Relaxed structures from a DFT study of C on O's site in MgZnO2 (Pmc21)

They can include metastable forms and reference structures, such as a clean host or a free molecule. Learned potentials proposed many of the starting structures, and made any amorphous part.

A periodic cell (CMg16O31Zn16, charge +6), relaxed in HSE06:
64
Lattice="-6.5291 5.614 5.1527 -6.5291 5.614 -5.1527 -6.5291 -5.614 5.1527" pbc="T T T"
O -8.214 3.691 -1.954
O -4.856 3.691 -1.953
Mg -6.535 4.576 -1.852
O -9.877 6.386 -1.95
Zn -11.134 9.104 -0.08
Mg -9.843 0.849 0.049
Mg -3.225 0.849 0.049
Mg -6.535 0.942 0.039
Zn -8.244 3.594 0.035
Zn -4.825 3.594 0.036
Zn -11.376 3.993 0.048
Mg -9.871 6.436 0.015
Mg -13.064 6.578 0.053
O -6.535 4.648 0.303
O -11.959 1.535 0.555
O -8.234 1.769 0.635
O -4.835 1.77 0.635
O -13.064 4.628 0.613
O -9.765 4.627 0.69
O -11.421 7.398 0.663
C -13.063 1.298 1.168
O -13.064 0.92 2.412
Mg -6.535 4.565 2.505
Mg -9.762 -1.085 2.605
Mg -3.308 -1.084 2.605
Mg -6.534 -0.946 2.587
Zn -8.111 1.8 2.585
Zn -4.959 1.801 2.586
Mg -16.355 4.636 2.644
Mg -9.772 4.636 2.644
Mg -13.064 4.652 2.601
Zn -14.657 7.425 2.657
Zn -11.471 7.424 2.657
Zn -14.931 1.896 3.113
Zn -11.196 1.897 3.11
O -14.691 3.73 3.147
O -11.437 3.731 3.146
O -9.722 0.771 3.203
O -8.137 3.701 3.203
O -4.933 3.702 3.203
O -16.343 6.495 3.244
O -13.064 6.479 3.235
O -9.785 6.495 3.244
O -8.03 -2.113 3.298
O -5.039 -2.113 3.298
O -6.535 0.857 3.253
Mg -6.534 -3.408 4.015
Zn -8.465 3.49 5.073
Zn -14.648 3.84 5.144
Zn -11.479 3.84 5.144
Zn -8.222 -1.62 5.199
Mg -9.728 0.822 5.167
O -14.765 1.856 5.467
O -11.363 1.856 5.466
O -7.636 -4.083 5.704
Mg -13.064 0.962 5.716
O -9.833 -0.986 5.843
O -8.178 1.784 5.815
O -16.326 4.622 5.803
O -9.801 4.622 5.803
O -13.063 4.682 5.813
Zn -14.976 1.8 7.444
Zn -11.152 1.801 7.444
O -13.064 0.948 7.713

A periodic cell (CMg16O31Zn16, charge +5, net moment 1 μB), relaxed in HSE06 with forces of up to 0.18 eV/Å left:
64
Lattice="-6.5291 5.614 5.1527 -6.5291 5.614 -5.1527 -6.5291 -5.614 5.1527" pbc="T T T"
Mg -9.78 4.651 -2.566
Mg -6.555 4.675 -2.644
O -9.74 6.521 -1.958
O -8.101 3.819 -1.943
Mg -9.834 1.133 -0.188
Zn -11.586 9.308 -0.132
Mg -6.569 0.924 0.005
Mg -3.294 0.919 -0.015
Zn -11.441 3.815 0.024
Zn -8.245 3.792 0.022
Mg -9.805 6.566 0.001
O -4.92 1.769 0.628
O -11.459 1.873 0.582
O -8.215 1.863 0.587
Zn -5.153 3.596 0.641
O -13.114 4.729 0.578
O -9.838 4.722 0.644
O -11.44 7.525 0.589
O -13.059 10.337 0.585
O -6.637 4.737 0.673
Mg -9.556 -1.072 1.943
Zn -14.849 1.932 2.438
Mg -6.508 -0.947 2.55
Zn -11.644 1.978 2.487
Zn -7.934 2.004 2.492
Mg -13.092 4.678 2.529
Zn -11.423 7.172 2.477
Zn -4.876 1.717 2.63
Mg -9.827 4.615 2.597
Zn -14.557 7.587 2.62
Mg -6.65 4.714 2.668
O -16.336 6.602 2.893
O -14.687 3.729 3.047
O -4.97 3.714 2.961
O -8.209 -1.817 3.066
O -4.896 -1.8 3.217
O -6.557 0.901 3.181
O -11.487 3.731 3.16
O -8.218 3.725 3.205
Mg -16.353 4.665 3.173
O -13.048 6.532 3.202
O -9.814 6.507 3.183
O -11.211 -1.346 3.266
O -10.065 0.545 3.342
C -10.507 -0.488 3.943
Zn -7.963 -1.95 4.979
Zn -14.504 3.655 4.986
Mg -6.555 -4.65 5.115
Mg -6.567 0.972 5.133
Zn -11.433 3.797 5.148
O -10.202 -0.724 5.169
Zn -8.217 3.762 5.176
O -16.356 4.745 5.231
Mg -13.122 1.004 5.508
O -8.195 -3.723 5.666
O -14.772 1.923 5.762
O -11.51 1.948 5.785
O -8.097 1.925 5.803
O -13.1 4.696 5.751
O -9.812 4.693 5.779
Mg -9.803 1.135 5.897
Zn -14.773 1.876 7.75
Zn -11.558 2.003 7.786
O -13.116 0.967 8.301

A periodic cell (CMg16O31Zn16, charge +4), relaxed in HSE06 with forces of up to 0.16 eV/Å left:
64
Lattice="-6.5291 5.614 5.1527 -6.5291 5.614 -5.1527 -6.5291 -5.614 5.1527" pbc="T T T"
Mg -6.531 4.382 -2.69
O -4.906 3.725 -1.966
O -8.19 3.802 -1.973
O -9.812 6.519 -1.983
Mg -9.79 0.923 -0.082
Zn -11.456 3.955 -0.06
Mg -3.301 0.937 0.013
Mg -6.571 0.965 0.04
Zn -4.908 3.681 0.025
Zn -8.197 3.763 0.001
Mg -13.058 6.604 0.001
Mg -9.805 6.588 -0.012
Zn -11.436 9.321 0.047
O -11.512 1.886 0.278
O -4.923 1.812 0.626
O -8.247 1.852 0.602
O -6.542 4.605 0.649
O -13.114 4.724 0.586
O -9.805 4.719 0.577
O -11.428 7.464 0.631
O -13.091 10.328 0.569
Zn -11.711 2.169 2.129
Zn -15.045 2.049 2.438
Mg -6.577 -0.944 2.549
Mg -3.277 -0.942 2.531
Zn -8.025 1.961 2.509
Mg -9.799 4.7 2.527
Mg -13.158 4.767 2.54
Mg -9.822 -1.053 2.55
Zn -4.953 1.819 2.586
Mg -6.541 4.511 2.618
Zn -11.437 7.426 2.604
Mg -16.391 4.565 2.693
Zn -14.636 7.546 2.652
O -11.498 3.846 3.023
O -16.358 6.529 2.988
O -4.924 -1.795 3.114
O -8.184 -1.851 3.172
O -6.599 0.904 3.186
O -14.69 3.737 3.192
O -8.231 3.729 3.175
O -4.936 3.671 3.242
O -9.806 6.517 3.22
O -13.089 6.566 3.244
O -9.94 0.745 3.603
C -11.119 1.21 3.765
Mg -6.637 -4.738 4.969
O -11.423 1.523 4.996
Zn -11.478 4.006 4.965
Zn -8.166 -1.882 5.137
Zn -8.217 3.722 5.145
Zn -14.71 3.741 5.17
O -8.137 -3.801 5.738
Mg -9.629 0.79 5.725
O -13.081 4.673 5.739
O -9.848 4.65 5.718
O -14.723 1.882 5.756
O -8.109 1.905 5.83
O -16.347 4.728 5.754
O -9.798 -1.097 5.898
Mg -13.123 0.889 5.886
Zn -14.854 1.937 7.738
O -13.055 0.906 8.037
Zn -11.435 1.958 8.201

A periodic cell (CMg16O31Zn16, charge +3, net moment 1 μB), relaxed in HSE06 with forces of up to 0.21 eV/Å left:
64
Lattice="-6.5291 5.614 5.1527 -6.5291 5.614 -5.1527 -6.5291 -5.614 5.1527" pbc="T T T"
Mg -6.561 4.593 -2.659
O -8.186 3.822 -1.974
O -4.947 3.77 -1.995
O -9.775 6.555 -2.02
Mg -9.808 0.927 -0.069
Mg -3.329 0.94 0.009
Mg -6.585 0.952 0.048
Zn -4.927 3.693 -0.001
Zn -8.204 3.769 0.001
Zn -11.474 3.897 0.002
Mg -9.791 6.591 -0.044
Zn -11.459 9.329 0.056
O -11.518 1.874 0.308
O -13.107 10.327 0.549
O -4.951 1.828 0.606
O -8.253 1.855 0.601
O -6.551 4.628 0.637
O -13.139 4.737 0.572
O -9.815 4.724 0.565
O -11.414 7.463 0.614
Zn -11.977 2.028 2.243
Mg -3.286 -0.924 2.542
Zn -14.736 1.891 2.483
Zn -8.057 1.943 2.528
Mg -13.181 4.747 2.531
Mg -9.845 4.676 2.516
Mg -9.827 -1.04 2.555
Mg -6.573 -0.955 2.565
Zn -4.912 1.834 2.571
Mg -6.564 4.525 2.609
Zn -11.462 7.459 2.589
Mg -16.391 4.506 2.684
Zn -14.595 7.582 2.66
O -11.538 3.81 3.007
O -16.34 6.517 2.964
O -4.919 -1.803 3.144
O -8.195 -1.856 3.161
O -6.579 0.912 3.162
O -14.705 3.715 3.186
O -8.253 3.731 3.167
O -4.966 3.679 3.244
O -9.844 6.509 3.202
O -13.085 6.551 3.249
O -9.789 0.759 3.641
C -10.964 1.249 3.774
Zn -11.489 3.99 4.938
Mg -6.649 -4.72 4.983
O -11.31 1.536 5.01
Zn -8.194 -1.891 5.14
Mg -6.515 0.993 5.131
Zn -8.225 3.73 5.147
Zn -14.715 3.733 5.152
O -8.194 -3.789 5.655
O -9.87 4.646 5.72
O -13.083 4.659 5.749
Mg -9.589 0.788 5.808
Mg -13.087 0.919 5.821
O -14.716 1.88 5.764
O -8.076 1.918 5.84
O -16.351 4.725 5.756
O -9.826 -1.094 5.889
Zn -14.861 1.916 7.746
O -13.055 0.912 8.027
Zn -11.426 1.946 8.225

A periodic cell (CMg16O31Zn16, charge +2), relaxed in HSE06 with forces of up to 0.27 eV/Å left:
64
Lattice="-6.5291 5.614 5.1527 -6.5291 5.614 -5.1527 -6.5291 -5.614 5.1527" pbc="T T T"
Mg -6.51 4.724 -2.663
O -8.12 3.788 -2.029
O -4.913 3.826 -1.99
O -9.965 6.362 -1.484
C -8.803 6.896 -1.404
O -8.406 7.17 -0.16
Mg -3.294 0.914 -0.088
Mg -9.744 0.932 -0.018
Mg -6.509 0.926 0.028
Zn -11.411 3.704 -0.022
Zn -8.153 3.694 -0.034
Zn -4.889 3.768 -0.017
Zn -11.396 9.339 -0.023
O -11.377 1.826 0.433
O -13.002 4.733 0.547
O -13.036 10.308 0.514
O -8.124 1.828 0.577
O -4.852 1.846 0.579
O -6.539 4.636 0.621
O -9.775 4.519 0.714
Mg -10.055 6.398 0.706
O -11.571 7.531 0.681
Zn -14.054 1.909 2.353
Mg -3.264 -1.042 2.548
Mg -9.805 -0.923 2.531
Zn -11.583 1.772 2.504
Zn -8.207 1.83 2.546
Zn -5.036 1.926 2.515
Mg -12.954 4.704 2.511
Mg -6.524 -0.973 2.555
Mg -6.517 4.551 2.598
Zn -14.677 7.469 2.562
Mg -9.752 4.468 2.659
Zn -11.587 7.596 2.651
O -9.827 6.501 2.93
O -14.599 3.788 2.989
O -4.894 -1.865 3.138
O -8.178 -1.81 3.136
O -9.863 0.946 3.104
O -6.531 0.903 3.133
O -4.831 3.723 3.141
O -11.42 3.7 3.169
O -8.106 3.675 3.223
O -16.284 6.496 3.169
O -13.071 6.522 3.228
Zn -14.664 3.951 4.913
Mg -6.438 -4.703 5.034
Mg -9.843 0.971 5.078
Mg -6.587 0.982 5.105
Zn -11.432 3.712 5.119
Zn -8.139 -1.762 5.173
Zn -8.153 3.715 5.195
O -8.13 -3.761 5.409
O -9.802 -0.896 5.697
Mg -13.087 0.93 5.703
O -8.216 1.842 5.739
O -16.273 4.637 5.704
O -13.072 4.637 5.737
O -9.802 4.717 5.747
O -11.44 1.868 5.763
Mg -9.753 -0.958 7.648
Zn -11.307 1.888 7.75
O -13.094 0.912 8.03
Zn -14.722 1.925 8.264

A periodic cell (CMg16O31Zn16, charge +1, net moment 3 μB), relaxed in HSE06:
64
Lattice="-6.5291 5.614 5.1527 -6.5291 5.614 -5.1527 -6.5291 -5.614 5.1527" pbc="T T T"
Mg -6.53 4.43 -2.665
O -8.176 3.727 -1.985
O -4.884 3.727 -1.985
O -9.804 6.534 -1.971
Mg -9.781 0.945 -0.006
Mg -3.278 0.945 -0.006
Mg -6.53 0.954 -0.002
Zn -8.168 3.738 0.006
Zn -4.893 3.738 0.006
Zn -11.43 3.778 -0.012
Mg -13.059 6.568 0.01
Mg -9.799 6.57 0.008
Zn -11.403 9.349 -0.017
O -11.422 1.872 0.566
O -8.162 1.859 0.59
O -4.898 1.859 0.59
O -13.059 4.695 0.614
O -9.79 4.697 0.601
O -6.53 4.673 0.627
O -11.429 7.479 0.592
O -13.059 10.303 0.567
Zn -14.87 1.971 2.503
Zn -11.248 1.971 2.503
Mg -9.797 -0.956 2.575
Mg -3.263 -0.956 2.575
Mg -6.53 -0.948 2.57
Zn -8.133 1.861 2.569
Zn -4.927 1.861 2.569
Mg -6.53 4.628 2.611
Mg -13.059 4.663 2.581
Mg -9.774 4.683 2.569
Zn -14.703 7.449 2.575
Zn -11.415 7.449 2.575
C -13.059 1.027 3.117
O -8.162 -1.846 3.164
O -4.898 -1.846 3.164
O -9.784 0.92 3.182
O -6.53 0.914 3.19
O -8.172 3.737 3.159
O -4.888 3.737 3.159
O -14.709 3.772 3.163
O -11.409 3.772 3.163
O -16.33 6.534 3.186
O -13.059 6.534 3.179
O -9.788 6.534 3.186
Mg -6.53 -4.659 5.128
Zn -8.159 -1.836 5.141
Zn -8.186 3.735 5.136
Mg -9.79 0.956 5.161
Zn -14.694 3.759 5.162
Zn -11.425 3.759 5.162
Mg -13.059 0.957 5.457
O -8.167 -3.742 5.719
O -8.161 1.865 5.745
O -13.059 4.694 5.749
O -9.799 -0.916 5.754
O -14.713 1.881 5.762
O -11.406 1.881 5.762
O -16.327 4.697 5.759
O -9.792 4.697 5.759
Mg -9.816 -0.931 7.722
Zn -14.716 1.895 7.762
Zn -11.402 1.896 7.762
O -13.059 0.921 8.284

A periodic cell (CMg16O31Zn16, net moment 2 μB), relaxed in HSE06:
64
Lattice="-6.5291 5.614 5.1527 -6.5291 5.614 -5.1527 -6.5291 -5.614 5.1527" pbc="T T T"
Mg -6.529 4.529 -2.632
Mg -9.796 4.659 -2.572
O -8.168 3.728 -1.989
O -4.89 3.727 -1.988
O -9.889 6.525 -1.969
Mg -6.53 0.947 -0.019
Mg -13.059 0.985 0.042
Mg -9.775 0.956 -0.005
Mg -3.284 0.956 -0.004
Zn -11.42 3.761 0.004
Zn -8.159 3.751 -0.001
Zn -4.901 3.751 0
Mg -13.059 6.57 0.005
Mg -9.804 6.584 -0.002
Zn -11.413 9.359 -0.01
O -11.389 1.881 0.566
O -8.145 1.868 0.576
O -4.915 1.868 0.576
O -13.059 4.697 0.605
O -9.782 4.713 0.594
O -6.53 4.711 0.613
O -11.433 7.484 0.596
O -13.059 10.308 0.575
Mg -9.792 -0.955 2.581
Mg -6.53 -0.956 2.57
Zn -14.803 1.848 2.582
Zn -11.314 1.846 2.579
Zn -8.12 1.883 2.563
Zn -4.94 1.883 2.563
Mg -13.059 4.61 2.577
Mg -9.781 4.664 2.564
Mg -6.53 4.673 2.598
Zn -14.694 7.454 2.577
Zn -11.424 7.453 2.577
C -13.059 1.05 3.064
O -8.16 -1.85 3.17
O -4.899 -1.849 3.17
O -9.7 0.911 3.184
O -6.53 0.908 3.186
O -14.727 3.757 3.163
O -11.392 3.755 3.162
O -8.155 3.761 3.159
O -4.905 3.761 3.159
O -16.325 6.524 3.18
O -13.059 6.5 3.165
O -9.793 6.523 3.18
Zn -14.699 3.745 5.147
Zn -11.419 3.744 5.147
Zn -8.176 3.745 5.142
Zn -8.169 -1.853 5.156
Mg -9.786 0.97 5.15
Mg -13.06 0.985 5.291
O -8.2 -3.733 5.72
O -9.808 -0.901 5.747
O -8.156 1.87 5.749
O -13.059 4.691 5.744
O -14.711 1.874 5.777
O -11.408 1.874 5.777
O -16.324 4.703 5.76
O -9.794 4.703 5.759
Mg -9.808 -0.95 7.716
Zn -14.7 1.884 7.769
Zn -11.418 1.885 7.769
O -13.059 0.93 8.348

A periodic cell (CMg16O31Zn16, charge -1, net moment 1 μB), relaxed in HSE06 with forces of up to 0.13 eV/Å left:
64
Lattice="-6.5291 5.614 5.1527 -6.5291 5.614 -5.1527 -6.5291 -5.614 5.1527" pbc="T T T"
Mg -9.772 4.681 -2.566
Mg -6.53 4.555 -2.542
O -8.187 3.678 -1.98
O -4.873 3.677 -1.98
O -9.863 6.555 -1.988
Mg -9.772 0.949 -0.01
Mg -6.53 0.939 -0.034
Mg -3.287 0.949 -0.01
Zn -8.146 3.744 0.002
Zn -4.914 3.744 0.002
Zn -11.411 3.777 -0.018
Mg -9.77 6.593 -0.027
Zn -11.419 9.36 0.012
Mg -13.059 0.997 0.147
O -11.355 1.913 0.514
O -8.139 1.854 0.573
O -4.921 1.854 0.573
O -13.059 4.701 0.595
O -9.768 4.722 0.581
O -11.42 7.468 0.581
O -13.059 10.285 0.615
O -6.53 4.658 0.689
Mg -9.817 -0.933 2.586
Mg -6.53 -0.939 2.557
Zn -14.698 1.885 2.555
Zn -11.42 1.884 2.554
Zn -8.137 1.885 2.562
Zn -4.923 1.885 2.561
Mg -13.059 4.601 2.572
Mg -9.764 4.669 2.553
Zn -14.707 7.432 2.564
Zn -11.411 7.432 2.564
Mg -6.53 4.686 2.654
O -8.163 -1.828 3.149
O -4.897 -1.828 3.148
C -13.059 0.973 3.073
O -13.059 6.499 3.15
O -9.726 0.941 3.165
O -6.53 0.922 3.18
O -14.744 3.811 3.172
O -11.374 3.811 3.171
O -8.156 3.758 3.18
O -4.904 3.758 3.18
O -16.338 6.52 3.174
O -9.78 6.52 3.174
Zn -8.178 -1.837 5.134
Mg -9.82 0.979 5.126
Zn -14.695 3.727 5.146
Zn -11.423 3.726 5.145
Mg -13.06 0.9 5.185
Mg -6.53 0.957 5.15
Zn -8.171 3.746 5.164
O -8.234 -3.701 5.668
O -9.821 -0.892 5.734
O -8.17 1.854 5.734
O -13.059 4.692 5.738
O -14.68 1.863 5.791
O -11.439 1.862 5.791
O -16.324 4.696 5.765
O -9.794 4.696 5.765
Mg -9.826 -0.945 7.705
Zn -14.676 1.885 7.782
Zn -11.443 1.885 7.782
O -13.059 0.935 8.421

A periodic cell (CMg16O31Zn16, charge -2), relaxed in HSE06 with forces of up to 0.20 eV/Å left:
64
Lattice="-6.5291 5.614 5.1527 -6.5291 5.614 -5.1527 -6.5291 -5.614 5.1527" pbc="T T T"
Mg -6.53 4.554 -2.631
Mg -9.752 4.688 -2.565
O -4.879 3.65 -1.993
O -8.181 3.651 -1.994
O -9.882 6.559 -1.984
Mg -6.53 0.935 -0.057
Mg -9.768 0.955 -0.009
Mg -3.292 0.955 -0.009
Zn -11.405 3.78 -0.017
Zn -8.107 3.775 -0.017
Zn -4.954 3.775 -0.016
Mg -9.742 6.597 -0.028
Zn -11.388 9.334 -0.014
Mg -13.059 0.976 0.369
O -11.32 1.939 0.514
O -13.06 10.182 0.512
O -8.124 1.866 0.554
O -4.936 1.866 0.554
O -13.06 4.705 0.592
O -9.753 4.729 0.565
O -11.407 7.445 0.574
O -6.531 4.704 0.725
Zn -8.136 1.889 2.54
Zn -4.923 1.889 2.539
Mg -9.757 4.674 2.532
Mg -9.838 -0.926 2.588
Mg -6.53 -0.931 2.557
Zn -14.667 1.856 2.601
Zn -11.451 1.857 2.6
Mg -13.059 4.565 2.57
Zn -14.711 7.415 2.557
Zn -11.406 7.414 2.557
Mg -6.529 4.723 2.703
C -13.058 0.899 3.016
O -8.169 -1.805 3.149
O -4.892 -1.806 3.149
O -13.059 6.477 3.131
O -9.706 0.945 3.168
O -6.53 0.932 3.174
O -14.763 3.839 3.177
O -11.356 3.838 3.178
O -8.163 3.755 3.156
O -4.897 3.754 3.156
O -16.341 6.514 3.177
O -9.776 6.514 3.178
Zn -8.185 -1.834 5.135
Mg -13.059 0.961 5.097
Mg -9.848 0.983 5.124
Mg -6.53 0.957 5.144
Zn -14.688 3.714 5.142
Zn -11.431 3.714 5.143
Zn -8.202 3.72 5.138
O -8.269 -3.675 5.667
O -9.836 -0.885 5.717
O -8.182 1.831 5.727
O -13.06 4.703 5.741
O -14.687 1.88 5.847
O -11.431 1.88 5.847
O -16.32 4.697 5.765
O -9.798 4.697 5.765
Mg -9.833 -0.94 7.684
Zn -14.652 1.886 7.834
Zn -11.466 1.885 7.834
O -13.059 0.951 8.524

A periodic cell (CMg16O31Zn16, charge +6), relaxed in DD-RSH-CAM with forces of up to 0.23 eV/Å left:
64
Lattice="-6.5291 5.614 5.1527 -6.5291 5.614 -5.1527 -6.5291 -5.614 5.1527" pbc="T T T"
Mg -9.822 4.551 -2.546
O -8.215 3.696 -1.945
O -4.854 3.696 -1.945
O -9.877 6.392 -1.934
Mg -6.534 4.563 -1.834
Zn -11.11 9.102 -0.096
Mg -9.793 0.823 0.014
Mg -3.276 0.823 0.014
Mg -6.534 0.934 0.037
Zn -8.246 3.596 0.045
Zn -4.824 3.597 0.045
Mg -9.87 6.432 0.017
Mg -13.064 6.579 0.043
Zn -11.392 3.994 0.052
O -6.535 4.647 0.304
O -11.974 1.574 0.562
O -8.225 1.764 0.63
O -4.844 1.764 0.629
O -13.064 4.654 0.636
O -9.77 4.629 0.681
O -11.419 7.398 0.65
C -13.064 1.343 1.168
O -13.064 0.952 2.393
Mg -6.535 4.556 2.524
Mg -9.776 -1.062 2.606
Mg -6.535 -0.956 2.592
Zn -8.117 1.789 2.583
Zn -4.952 1.788 2.583
Mg -16.342 4.63 2.621
Mg -9.785 4.63 2.622
Mg -13.064 4.664 2.615
Zn -14.655 7.43 2.645
Zn -11.473 7.43 2.645
Zn -14.903 1.884 3.132
Zn -11.224 1.884 3.13
O -9.721 0.779 3.218
O -6.535 0.848 3.248
O -14.691 3.735 3.162
O -11.436 3.734 3.162
O -8.15 3.703 3.187
O -4.919 3.702 3.187
O -16.334 6.485 3.221
O -13.064 6.492 3.239
O -9.793 6.485 3.221
O -8.022 -2.124 3.31
O -5.048 -2.124 3.31
Mg -6.535 -3.416 4.011
Zn -8.488 3.488 5.057
Zn -8.207 -1.618 5.204
Mg -9.729 0.818 5.169
Zn -14.638 3.829 5.152
Zn -11.49 3.829 5.152
O -14.757 1.841 5.462
O -11.37 1.842 5.462
O -7.623 -4.044 5.711
Mg -13.063 0.946 5.739
O -9.829 -0.985 5.833
O -8.18 1.784 5.803
O -16.314 4.619 5.809
O -9.814 4.618 5.809
O -13.064 4.685 5.825
Zn -14.964 1.803 7.453
Zn -11.163 1.803 7.453
O -13.064 0.942 7.716

A periodic cell (CMg16O31Zn16, charge +5, net moment 1 μB), relaxed in DD-RSH-CAM with forces of up to 0.24 eV/Å left:
64
Lattice="-6.5291 5.614 5.1527 -6.5291 5.614 -5.1527 -6.5291 -5.614 5.1527" pbc="T T T"
Mg -6.564 4.669 -2.67
Mg -9.78 4.659 -2.574
O -9.749 6.521 -1.961
O -8.1 3.823 -1.949
Mg -9.827 1.131 -0.171
Zn -11.574 9.291 -0.125
Mg -6.558 0.918 -0.009
Mg -3.307 0.919 -0.021
Zn -11.434 3.832 0.014
Zn -8.233 3.797 0.021
Mg -9.8 6.56 -0.009
O -4.926 1.778 0.637
O -11.459 1.878 0.552
O -8.203 1.859 0.575
O -13.116 4.718 0.579
O -9.83 4.725 0.643
O -11.449 7.499 0.574
O -13.056 10.323 0.568
Zn -5.12 3.618 0.67
O -6.638 4.723 0.713
Mg -9.54 -1.053 1.953
Zn -14.884 1.952 2.421
Mg -6.502 -0.931 2.532
Zn -11.602 1.985 2.463
Zn -7.93 2.012 2.478
Mg -13.094 4.667 2.526
Zn -11.43 7.135 2.457
Zn -4.887 1.715 2.635
Mg -9.815 4.622 2.59
Zn -14.568 7.579 2.629
Mg -6.645 4.722 2.69
O -16.336 6.589 2.918
O -8.193 -1.817 3.05
O -4.962 3.722 2.966
O -14.69 3.734 3.062
O -4.9 -1.779 3.211
O -6.567 0.905 3.184
O -11.477 3.737 3.156
O -8.212 3.729 3.207
Mg -16.347 4.663 3.211
O -13.056 6.518 3.195
O -9.82 6.499 3.184
O -11.213 -1.313 3.253
O -10.072 0.546 3.311
C -10.524 -0.462 3.916
Zn -7.964 -1.95 4.962
Zn -14.503 3.64 4.998
Mg -6.562 -4.658 5.119
O -10.228 -0.691 5.128
Mg -6.584 0.957 5.133
Zn -11.428 3.79 5.153
Zn -8.225 3.75 5.177
O -16.353 4.743 5.247
Mg -13.117 0.985 5.562
O -8.204 -3.722 5.653
O -13.095 4.695 5.74
O -14.765 1.905 5.768
O -11.516 1.948 5.819
O -8.112 1.911 5.811
O -9.808 4.7 5.776
Mg -9.818 1.13 5.925
Zn -14.779 1.87 7.756
Zn -11.548 2.011 7.818
O -13.116 0.974 8.309

A periodic cell (CMg16O31Zn16, charge +4), relaxed in DD-RSH-CAM with forces of up to 0.11 eV/Å left:
64
Lattice="-6.5291 5.614 5.1527 -6.5291 5.614 -5.1527 -6.5291 -5.614 5.1527" pbc="T T T"
Mg -6.536 4.331 -2.713
O -4.912 3.719 -1.965
O -8.195 3.797 -1.977
O -9.815 6.523 -1.979
Mg -9.783 0.905 -0.068
Zn -11.454 3.98 -0.072
Mg -3.302 0.938 0.001
Mg -6.57 0.967 0.03
Zn -4.912 3.678 0.034
Zn -8.193 3.762 0
Mg -13.058 6.597 0.006
Mg -9.796 6.585 -0.011
Zn -11.429 9.311 0.036
O -11.51 1.884 0.26
O -8.245 1.847 0.6
O -4.923 1.805 0.624
O -13.115 4.723 0.595
O -9.799 4.72 0.58
O -11.426 7.454 0.626
O -13.091 10.309 0.563
O -6.542 4.599 0.67
Zn -11.687 2.223 2.117
Zn -15.067 2.067 2.426
Mg -6.578 -0.934 2.543
Mg -3.28 -0.935 2.53
Zn -8.021 1.96 2.509
Mg -9.791 4.72 2.523
Mg -13.165 4.782 2.543
Mg -9.83 -1.068 2.554
Zn -4.955 1.816 2.59
Mg -6.544 4.518 2.63
Zn -11.436 7.417 2.603
Mg -16.394 4.576 2.683
Zn -14.666 7.532 2.657
O -11.495 3.886 3.026
O -16.36 6.518 3.012
O -4.927 -1.787 3.117
O -8.184 -1.841 3.169
O -6.595 0.907 3.192
O -8.234 3.732 3.174
O -4.934 3.678 3.233
O -14.699 3.752 3.191
O -9.803 6.526 3.217
O -13.096 6.576 3.24
O -9.947 0.739 3.594
C -11.103 1.219 3.759
Mg -6.64 -4.752 4.992
O -11.417 1.498 4.978
Zn -11.476 4.028 4.967
Zn -8.162 -1.882 5.134
Zn -8.226 3.713 5.143
Zn -14.707 3.736 5.171
O -8.142 -3.801 5.727
Mg -9.623 0.774 5.682
O -13.087 4.684 5.736
O -9.841 4.664 5.719
O -14.714 1.875 5.764
O -8.115 1.891 5.831
O -16.35 4.717 5.765
O -9.797 -1.096 5.898
Mg -13.118 0.877 5.891
Zn -14.833 1.937 7.746
O -13.06 0.905 8.047
Zn -11.437 1.952 8.265

A periodic cell (CMg16O31Zn16, charge +3, net moment 1 μB), relaxed in DD-RSH-CAM with forces of up to 0.16 eV/Å left:
64
Lattice="-6.5291 5.614 5.1527 -6.5291 5.614 -5.1527 -6.5291 -5.614 5.1527" pbc="T T T"
Mg -6.56 4.541 -2.679
O -8.189 3.818 -1.978
O -4.944 3.763 -1.992
O -9.778 6.55 -2.007
Mg -9.799 0.915 -0.058
Mg -3.333 0.942 -0.004
Mg -6.584 0.95 0.038
Zn -4.926 3.69 0.011
Zn -8.201 3.768 0.001
Zn -11.468 3.92 -0.014
Mg -9.785 6.589 -0.036
Zn -11.451 9.319 0.043
O -11.515 1.874 0.277
O -13.107 10.307 0.544
O -8.248 1.849 0.599
O -4.954 1.819 0.604
O -13.136 4.734 0.577
O -9.808 4.728 0.568
O -11.416 7.454 0.609
O -6.55 4.618 0.659
Zn -11.941 2.075 2.226
Mg -3.287 -0.918 2.538
Zn -14.776 1.918 2.471
Zn -8.057 1.94 2.529
Mg -9.837 4.693 2.511
Mg -13.185 4.76 2.532
Mg -9.827 -1.052 2.56
Mg -6.573 -0.941 2.555
Zn -4.912 1.833 2.574
Mg -6.568 4.538 2.622
Zn -11.463 7.448 2.588
Mg -16.396 4.517 2.675
Zn -14.625 7.566 2.662
O -11.535 3.845 3.006
O -16.344 6.505 2.978
O -4.923 -1.79 3.141
O -8.189 -1.85 3.157
O -6.575 0.916 3.17
O -14.713 3.736 3.188
O -8.255 3.732 3.165
O -4.966 3.688 3.234
O -9.842 6.515 3.2
O -13.094 6.557 3.247
O -9.792 0.751 3.644
C -10.945 1.258 3.772
Zn -11.485 4.004 4.939
Mg -6.656 -4.735 5.014
O -11.306 1.516 4.995
Zn -8.191 -1.889 5.136
Mg -6.519 0.985 5.137
Zn -8.232 3.72 5.144
Zn -14.716 3.731 5.156
O -8.202 -3.79 5.645
O -13.086 4.667 5.744
O -9.863 4.659 5.718
Mg -9.592 0.779 5.782
Mg -13.09 0.898 5.828
O -14.706 1.875 5.769
O -8.084 1.905 5.84
O -16.357 4.722 5.768
O -9.822 -1.091 5.891
Zn -14.842 1.913 7.753
O -13.058 0.915 8.045
Zn -11.429 1.943 8.277
